DFT results

When La4O in Pm-3m is calculated with r²SCAN+rVV10, the largest atomic moment is 0.08 μB, the magnetisation is 0.03 T and the size of the spin polarisation at Fermi level is 7 %. When LuBiCl6 in C2 is calculated with r2SCAN, the calculated band gap is 4.52 eV. When Rb2MgCl4 in Pnma is calculated with DD-r²SCANH with spin-orbit coupling, the calculated band gap is 9.05 eV. When the (001) surface of La6TiRu2N9 in Immm is calculated with r2SCAN, the surface energy is 1.00 J/m2. When TiNbMn2Ni4Sb4 in I-4 is calculated with r2SCAN, the magnetic moment is 0.80 μB/atom. We ran r2SCAN on RhSbSe in P213 and found that its density is 8.36 g/cm³, its energy above competing phases is -126 meV/atom and its cohesive energy is 4.14 eV/atom. Measurements on it find a density of 8.56 g/cm³ (pyrite type, 298 K, ordered, X-ray density). When MnFeCo2 in Fm-3m is calculated with r2SCAN, the shear modulus is 125 GPa and the Young's modulus is 310 GPa. We ran r2SCAN on the (201) surface of B20 CoSi in P213 (no spin) and found that its surface energy is 2.27 J/m2.